Al3Zr in I4/mmm, free-standing 0.44 nm thick (101) film, D023 structure, 9 atomic layers, both faces Al-terminated and cut 0.49 Å above the next Al layer / RPBE on rescaled r2SCAN geometries (remark: the relaxation wasn't fully converged; functionals differ widely on its moments) / DOS at E_F: 1.11 states/(eV atom)
sapphire (Al2O3), substitutional nitrogen impurity at the oxygen site, M_tot = 0 μ_B at q = +3, M_tot = 1 μ_B at q = +2 / DFT (r2SCAN) (remark: it has rearranged away from the named sites; one charge would lose its carrier to a band; this method missed its lab check) / (+3/+2) triple donor level above the valence band: -0.06 eV / (+3/+2) triple donor level below the conduction band: 7.21 eV
amorphous SiO2 with 4.1 OH per nm², band of the C-C stretch of CH3 bonded to C (mixed with the N-C stretch of CH2 bonded to C and N; rock of CH3 bonded to C; the lower in wavenumber of 2 such; one mode per cell) at the reacting site before the step O-H* + O-Hf(NEtMe)3* → (O)2Hf(NEtMe)2* + HNEtMe (earlier: Hf(NEtMe)4 binds at O-H and loses NEtMe as HNEtMe), 1.5 nm² cell / rev-vdW-DF2 (remark: such values missed their lab check in r2SCAN+rVV10; one small patch, and a learned potential made the glass) / wave number (harmonic): 870 cm⁻¹
amorphous InGaZnO4, O vacancy holding one H (charge 0; as H on metal; the missing O was bonded to 1 Ga and 3 Zn; nearest metals Zn at 1.7 Å, Zn at 1.9 Å, Ga at 2.1 Å, Zn at 2.2 Å and In at 3.4 Å) / LAK on r2SCAN geometries (remark: not checked against measurements; a learned potential made the glass; it may ionize in a larger cell; this form is never the stable one in HSE06) / overall ESR hyperfine broadening from In, Ga and H nuclei (standard deviation σ): 20.3 mT / square root of the second central moment of the full EPR spectrum due to In, Ga and H hyperfine interactions without the nucleus contributing most: 8.3 mT / spin-density participation ratio normalised to a cell of about 170 atoms: 0.060